{"compound": "MgZn2Se3", "space_group": "Imm2", "method": "r2SCAN", "formation energy [eV per atom]": -1.04}
{"compound": "TiAuP", "space_group": "P3", "method": "r2SCAN+rVV10", "formation energy [eV per atom]": -0.79}
{"compound": "Co2Sb2Se5", "space_group": "P2_1/m", "method": "r2SCAN+rVV10", "formation energy [eV per atom]": -0.23}
{"compound": "Pb2Sb2Te3", "space_group": "R-3m", "method": "rev-vdW-DF2", "formation energy [eV per atom]": -0.10}